First-principles data

With r²SCAN, we obtain for interstitial O near the interface of amorphous HfO2 on amorphous In2O3 (2.9 Å into the amorphous In2O3 from interface 2, bonded to 1 Hf + 2 In at charge +1, bonded to 4 In at charge -2) (remark: one site in one model; the defect moves or rebonds away from this site; a charge may be bound only by the small cell; the same calculation in HSE06 missed its lab check) an effective correlation energy U (charge +1) of -0.13 eV. Calculations on V_Ga near the interface of Al2O3 with the As-terminated (001) face of In0.5Ga0.5As (interface 1 (Al2O3 on the upper As-terminated (001) face of In0.5Ga0.5As), 5.4 Å into In0.5Ga0.5As, bonded to 4 As) with HSE06 (remark: one site in one model; not converged with the cell's size; this method missed its lab check) yield an effective correlation energy U (charge -2) of -0.08 eV. With HSE06, we obtain for an O vacancy near the interface of ZrO2/SiO2 on Si(001) (0.8 Å into the amorphous SiO2 from interface 3, the second interface of SiO2 with ZrO2, at a site bonded to 1 Si + 2 Zr) (remark: one site in one model; a nearby site is lower; a lower state of another sort isn't counted; this method missed its lab check) an effective correlation energy U (charge 0) of 1.02 eV. With TASK, we obtain for V_Ga near the interface of Al2SiO5 with the (0001) face of GaN (0.8-Å depth in GaN relative to interface 1, (0001) (Ga-polar) GaN face adjoining Al2SiO5, bonded to 3 N plus 1 O atoms) (remark: one site in one model; a broken-symmetry spin state; the same calculation in HSE06 missed its lab check) an effective correlation energy U (charge 0) of 0.30 eV and an effective correlation energy U (charge -1) of 0.63 eV. Calculations on near-interface Ga_Hf in an a-HfO2/a-In3GaZn2O8 stack (a-HfO2 side, 5.8 Å from interface 1, site with 6 O nearest neighbors) with TASK (remark: one site in one model; involves a charge at which the stack's own anions bond to each other; the same calculation in HSE06 missed its lab check) yield an effective correlation energy U (charge 0) of -0.51 eV. With HISS, we obtain for a single O vacancy in the near-interface region of an amorphous SiO2/(-201)-oriented β-Ga2O3 structure (β-Ga2O3 side of interface 2, 3.8 Å deep, site bound to 3 Ga atoms) (remark: one site in one model; the same calculation in HSE06 missed its lab check) an effective correlation energy U (charge +1) of -0.79 eV. Calculations on missing As atom near the interface of a HfO2 film on GaAs(110) (GaAs side of interface 1 (upper (110) face, against HfO2), 7.1 Å deep, coordinated by 4 Ga) with r²SCAN (remark: one site in one model; the same calculation in HSE06 missed its lab check) yield an effective correlation energy U (charge +2) of -0.34 eV, an effective correlation energy U (charge +1) of 0.98 eV and an effective correlation energy U (charge 0) of -0.11 eV. With TASK, we obtain for N on O's site near the interface of amorphous Al2O3 on amorphous InGaZn4O7 (2.3 Å into the amorphous Al2O3 from interface 1, at a site bonded to 4 Al) (remark: one site in one model; includes a wider rearrangement of the stack; not converged with the cell's size; its depth differs with its charge; the same calculation in HSE06 missed its lab check) an effective correlation energy U (charge +3) of 0.12 eV, an effective correlation energy U (charge +2) of -0.41 eV and an effective correlation energy U (charge +1) of 0.08 eV.